Computed values

Si, vacancy, charge +1, spin 1/2, about D2d symmetry, nucleus: Si with 4 Si at 2.35 to 2.41 Å, 3.95 Å from the atom with the most spin, mean of 4 alike; HSE06 hybrid DFT (remark: the ground state is unsure; may not be the lowest state of this charge; not fully relaxed; not the lowest state that a search found; the isotropic part lacks core polarization); eigenvalue of A(²⁹Si) closest to zero: -3.65 MHz; ²⁹Si hyperfine parameter A2 (principal values ordered by magnitude): -4.05 MHz; ²⁹Si HF tensor principal value Aii (largest in magnitude): -6.23 MHz